{"formula": "La₂BiTe", "sg": "No. 166", "case": "Br-on-Te substitution, 1 in 7", "xc": "HSE06", "substitution energy E_sub [eV]": 0.76}
{"formula": "CsRbMg₂Bi₂", "sg": "No. 99", "case": "neutral vacant Bi site (site 2 of 2), 48-atom cell, from the pure elements", "xc": "r2SCAN+D4", "remark": "doubtful: it includes the strain energy of another functional's geometry", "ΔEf [eV]": 3.47}
{"formula": "Ti2CoCu", "sg": "P4mm", "case": "(110) surface, 6.4 Å film", "xc": "SevenNet-l3i5 (machine-learned potential)", "specific surface energy [J/m^2]": 1.70}
{"formula": "δ′-niobium nitride", "case": "Ti-on-Nb substitution, 1 in 18", "xc": "r²SCAN", "DOS within ~0.4 eV of EF [states/eV per atom]": 0.233}
{"formula": "MgTi5N6", "sg": "C2/m", "case": "Mo substituting for Ti (site 3 of 3), 1 in 15", "xc": "GGA-PBEsol", "substitution energy E_sub [eV]": 2.78}
{"formula": "Al₂PAs", "sg": "No. 29", "case": "(1 0 0) facet, 3.4 Å film", "xc": "r²SCAN", "E_vac − E_VBM [eV]": 5.94}
{"formula": "MgSc6SnN8", "sg": "P-42m", "case": "Nb substituting for Sn, 1 in 4", "xc": "GGA-PBEsol", "remark": "doubtful", "net spin magnetic moment per cell [Bohr magnetons]": 0.202, "largest local magnetic moment (spin contribution) [Bohr magnetons]": 0.013}
{"formula": "Ir₃PtGa₄", "sg": "No. 123", "case": "neutral Ga-on-Pt antisite defect, 32-atom cell", "xc": "r2SCAN+D3(BJ)-ATM+SOC", "DOS within ~0.4 eV of EF [states/eV per atom]": 0.308}
{"formula": "Ge₂SSe", "sg": "No. 8", "case": "neutral vacant S site (site 3 of 4), 48-atom cell, from the pure elements", "xc": "HSE06", "remark": "doubtful: it includes the strain energy of another functional's geometry", "ΔEf [eV]": 2.22}
{"formula": "SbAsTe₃", "sg": "No. 62", "case": "2D sheet, 1 layer", "xc": "TASK", "E_vac − E_VBM [eV]": 4.71}
{"formula": "Sb₄SSeTe₄", "sg": "No. 8", "case": "2D sheet, 2 layers", "xc": "LDA", "calculated direct band gap [eV]": 0.381}
{"formula": "YScInN3", "sg": "Pmmn", "case": "(010) surface, 11.8 Å film", "xc": "HSE06", "specific surface energy [J/m^2]": 0.96}
{"formula": "Ba2IrPdIn4", "sg": "Amm2", "xc": "PET-OMat-S (machine-learned potential)", "formation energy from the elements [eV/atom]": -0.47}
{"formula": "SrFeO₂Cl", "sg": "No. 12", "xc": "HSE12s", "remark": "not the ground state", "largest local magnetic moment (spin contribution) [Bohr magnetons]": 4.155}
{"formula": "TaW₃", "sg": "No. 71", "xc": "rMS-RPBEl", "DOS within ~0.2 eV of EF [states/eV per atom]": 0.367, "Fermi velocity averaged over the Fermi surface [10⁵ m/s]": 7.866}
{"formula": "Mg2Pd3Zn4", "sg": "C2/m", "case": "(010) surface, 5.9 Å film", "xc": "MS-PBEl", "vacuum work function [eV]": 4.14}
{"formula": "SnSiGe2", "sg": "Pm", "case": "neutral Sn vacancy (next to 3 Ge and 1 Sn), 32-atom cell, from the pure elements", "xc": "HSE06", "remark": "doubtful: it includes the strain energy of another functional's geometry", "ΔEf [eV]": 2.68}
{"formula": "LaCu₇O₁₂", "sg": "No. 204", "case": "Pt-on-Cu substitution (6-fold site), 1 in 14", "xc": "HSE12s", "remark": "doubtful: the cells may be in different spin or electronic states, so their differences needn't come from the stated change", "DOS within ~0.4 eV of EF [states/eV per atom]": 0.180}
{"formula": "Ta₈Au", "sg": "No. 139", "case": "(0 0 1) facet, 5.1 Å film", "xc": "r²SCAN", "DOS within ~0.2 eV of EF [states/eV per atom]": 1.163}
{"formula": "In3Al2P4As", "sg": "Imm2", "case": "(010) surface, 8.1 Å film", "xc": "r²SCAN", "remark": "doubtful: it includes the strain energy of another functional's geometry", "specific surface energy [J/m^2]": 0.80}
{"formula": "Sc₄In₂O", "sg": "No. 139", "xc": "SevenNet-0 (machine-learned potential)", "remark": "doubtful: it relaxed to a cell whose proportions differ from the given one's by over 8%", "GH [GPa]": 11.65, "E_VRH [GPa]": 33.29, "elastic constant C11 [GPa]": 140.3, "elastic constant C12 [GPa]": 65.17, "elastic constant C13 [GPa]": 63.13, "elastic constant C33 [GPa]": 78.29}
{"formula": "Mg2CdHgTe4", "sg": "Amm2", "xc": "HSE06", "calculated widest band gap in the vicinity of the Fermi level [eV]": 1.608, "calculated energy separation between the highest filled and lowest empty states [eV]": 1.608}
{"formula": "Ag₄Br₃I", "sg": "No. 121", "case": "neutral vacant I site, 32-atom cell, from the pure elements", "xc": "r2SCAN+D3(BJ)", "remark": "doubtful: it includes the strain energy of another functional's geometry", "ΔEf [eV]": 2.89}
{"formula": "GaSi₂P", "sg": "No. 122", "xc": "r2SCAN+D3(BJ)", "formation energy from the elements [eV/atom]": -0.05}
{"formula": "Hf₆Si₂P", "sg": "No. 157", "xc": "GGA-PBEsol", "DOS within ~0.4 eV of EF [states/eV per atom]": 0.378}
{"formula": "Hf₂CSi", "sg": "No. 194", "xc": "GGA-PBEsol", "DOS within ~0.4 eV of EF [states/eV per atom]": 0.338}
{"formula": "PbSnSSe", "sg": "No. 166", "xc": "r²SCAN", "a-axis lattice constant [Å]": 4.242, "lattice constant c [Å]": 41.53}
{"formula": "TlPbBr₃", "sg": "No. 63", "case": "S-on-Br substitution (2-fold site), 1 in 18", "xc": "HSE06", "calculated widest band gap in the vicinity of the Fermi level [eV]": 1.824, "calculated energy separation between the highest filled and lowest empty states [eV]": 0.985, "net spin magnetic moment per cell [Bohr magnetons]": 1, "largest local magnetic moment (spin contribution) [Bohr magnetons]": 0.306}
{"formula": "Ca₂ScAg₃", "sg": "No. 123", "case": "In-on-Ag substitution (14-fold site), 1 in 12", "xc": "r²SCAN", "a-axis lattice constant [Å]": 3.557, "lattice constant c [Å]": 11.10, "average bond length at the dopant site (14 nearest neighbors) [Å]": 3.431, "ΔV/V (per-atom volumes) [%]": 1.172}
{"formula": "NiBiF₅", "sg": "No. 15", "case": "S-on-F substitution (site 1 of 3), 1 in 20", "xc": "GGA-PBEsol", "remark": "not the ground state; doubtful: the moment doesn't fit the electron count, so bands are partly filled on this k-mesh", "net spin magnetic moment per cell [Bohr magnetons]": 8.889, "largest local magnetic moment (spin contribution) [Bohr magnetons]": 1.686}
{"formula": "Al₆AsSb₅", "sg": "No. 5", "case": "(1 0 0) facet, 12.9 Å film", "xc": "HSE12", "calculated direct band gap [eV]": 1.505}
{"formula": "Zr₄Al", "sg": "No. 87", "case": "(0 0 1) facet, 8.5 Å film", "xc": "r2SCAN+rVV10", "vacuum work function [eV]": 3.79}